Simulation summary

With r²SCAN, we obtain for RbNaMgBr2Cl2 [Pmc21] a tensile modulus of 33 GPa.